HSE06 ΔSCF on r2SCAN+rVV10 geometries run on pristine MgO (100) facet, surface Mg atom (bonded to 4 O, and to 2 F of the adsorbate; level with the adsorbate-free surface's top heavy atom; one of 2 alike) beside reacted hexafluorobutadiene (split into C4F5 (on Mg and O) and F (on Mg)), surface concentration Γ = 0.71 nm⁻² (remark: its lab check passed, but had no case like this; its calibration, in a metal, may not carry over; other products may be lower) finished: core-level Mg 2p3/2 binding energy (from the vacuum level of the adsorbate-free surface, calibrated to one measured line) = 54.27 eV
PBEsol ΔSCF on r2SCAN+rVV10 geometries run on pristine RuAl (110) facet, Mg atom (bonded to 2 C, and to 2 Ru and 2 Al of the surface) of intact adsorbed MgCp2, surface concentration Γ = 1.00 nm⁻² (remark: its lab check passed, but had no case like this; partly dissociated, with a bond stretched by over 18%; its calibration, in a metal, may not carry over; at best metastable, as a reacted form is lower) finished: core-level Mg 2p3/2 binding energy (from the Fermi level, calibrated to one measured line) = 49.79 eV